DFT results

With SevenNet-0 (machine-learned potential), we obtain for Cd4ZnSeTe4 (R3m) an enthalpy of formation of -0.50 eV per atom.
With TM, we obtain for the (100) face of tetragonal MgAg2Cu (I4/mmm) (6.0 Å thick film) (remark: doubtful: it includes the strain energy of another functional's geometry) an E_surf of 1.36 J m⁻².
Calculations on orthorhombic InGeI3 (Cmcm) with LDA (remark: doubtful: it includes the strain energy of another functional's geometry) yield an enthalpy of formation of -0.66 eV per atom.
Calculations on a Si_Zn center in monoclinic zinc tungstate (substituted fraction x = 1/4) with GGA-PBEsol yield a theoretical largest gap near EF of 2.631 eV and a theoretical ε(lowest unoccupied) − ε(highest occupied) of 0.000 eV.